Simulation summary

Compound	Symmetry	Case	Theory	Remark	Surface energy per unit area [J m⁻²]
tetragonal Ti₂ZnAl(110) slab	P4/mmm	film thickness 9.9 Å	LDA	doubtful: it includes the strain energy of another functional's geometry	2.02